DFT results

Calculations on the reaction iPrOH → C3H7O* + H* (by C-H scission, on the surface's metal atoms; iPrOH = isopropanol) on clean TiN(100) (1.16 nm² cell, gas at 10 Pa) with transition-state theory on r2SCAN+rVV10 (remark: this method missed its lab check on sticking probabilities; its electronic state is in doubt; with estimated vibrations) yield an Arrhenius activation energy referenced to the adsorbed state at 250 °C of 1.65 eV, a base-10 logarithm of the Arrhenius A factor for reaction from the adsorbed precursor state in s⁻¹ at 250 °C of 12.8 and a log10 of the rate constant from the adsorbed state in s⁻¹ at 250 °C of -3.1.
Calculations on the reaction ScCp3(g) + 3 AlH3(N(CH3)3)(g) → Al3Sc(s) + 3 CpH(g) + 3 N(CH3)3(g) + 3 H2(g) with RPBE//rev-vdW-DF2 (remark: this method missed its lab check, putting depositions too far uphill) yield an electronic energy change of the reaction, ΔE of 0.05 eV, a reaction free energy ΔG(T = 200 °C, p_i = 1 bar for each gas) of -3.16 eV, a reaction free energy ΔG(T = 300 °C, p_i = 1 bar for each gas) of -3.82 eV and a reaction free energy ΔG(T = 400 °C, p_i = 1 bar for each gas) of -4.47 eV.
With DFT-PBEsol, we obtain for Re on Rh's site at the 1/2⟨110⟩ 60° dislocation in Rh (Fm-3m) (Burgers vector 1/2⟨110⟩, line along ⟨110⟩, glide plane (111), one defect per 8.0 Å of line) a nearest-neighbor distance of Re at the dislocation core of 2.61 angstrom, a Löwdin charge on Re at the dislocation core of 0.30 e, a distance from the dislocation core center to the most stable site of 3.6 angstrom and an excess Voronoi volume of its most stable site in the clean dislocation core of 4.0 %.
Calculations on P in place of one Ti atom 4.5 Å below the Ti(0001) surface with BEEF-vdW on rescaled rev-vdW-DF2 geometries (remark: the same calculation in rev-vdW-DF2 missed its lab check on pure metals; magnetic, but relaxed without spin) yield a substitutional incorporation energy (P source: gaseous PH3 minus 3/2 H2, Ti sink: crystalline Ti) of -2.05 eV.